Calculated properties

Crystal & Functional & Remark & Energy of formation of a W vacancy [eV] \\
\hline
W self-diffusion along the Σ9 (221)[1-10] symmetric tilt grain boundary in bcc W & DFT-PBEsol & the same calculation in r2SCAN missed its lab check & 0.76 \\